First-principles data

Q: What does r²SCAN+rVV10 give for one H2O molecule in non-crystalline TiSi2O6 (at one cell's bottleneck, in a ring of 5 Ti, 7 Si and 12 O atoms, centred 1.82 Å from the nearest atom of the undisturbed glass, closest contact H to O 2.02 Å, at the transition state) (remark: a learned potential made the glass; one of the path's saddles is unconfirmed, so the barrier may be too low; a lower path may be missing)?
A: The Bader charge q_mol of the molecule is 0.02 e, the longest intramolecular bond length is 0.973 Å, the maximum displacement magnitude among the glass matrix atoms is 0.71 Å and the glass strain energy is 0.76 eV.

Q: What does r²SCAN+rVV10 give for one triplet O2 molecule in amorphous Nb2O5 (at one cell's bottleneck, in a ring of 5 Nb and 5 O atoms, centred 2.16 Å from the nearest atom of the undisturbed glass, closest contact O to O 2.47 Å, at the transition state) (remark: a learned potential made the glass; the search can miss sites where the gas takes an electron or reacts)?
A: The Bader charge q_mol of the molecule is -0.07 e, the fraction of the free-molecule spin retained on the molecule is 0.96, the molecular bond length is 1.225 Å, the maximum displacement magnitude among the glass matrix atoms is 0.32 Å and the glass strain energy is 0.39 eV.

Task: estimate the r²SCAN+rVV10 result for one NH3 molecule in Si-rich a-SiN:H with 13 at.% H (Si52N56H16 model) (at one cell's bottleneck, in a ring of 8 Si and 7 N atoms, centred 1.47 Å from the nearest atom of the undisturbed glass, closest contact H to H 1.57 Å, at the transition state) (remark: the glass is a bond-switching model; for the intact gas, which may also react with the glass; one of the path's saddles is unconfirmed, so the barrier may be too low; a lower path may be missing).
Answer: Bader charge q_mol of the molecule -0.03 e, longest intramolecular bond length 1.014 Å, maximum displacement magnitude among the glass matrix atoms 0.73 Å and glass strain energy 1.56 eV

Task: estimate the r²SCAN+rVV10 result for one NO molecule in organosilicate glass (SiCOH) with one methyl group to each Si (modelled as Si22C22O33H66) (at one cell's bottleneck, centred 1.57 Å from the nearest atom of the undisturbed glass, closest contact N to H 2.27 Å, at the transition state) (remark: the glass is a bond-switching model; the search can miss sites where the gas takes an electron or reacts; what the saddle joins is unconfirmed; the top is approximate, as no saddle converged).
Answer: Bader charge q_mol of the molecule -0.05 e, fraction of the free-molecule spin retained on the molecule 0.97, molecular bond length 1.166 Å, maximum displacement magnitude among the glass matrix atoms 1.66 Å and glass strain energy 0.31 eV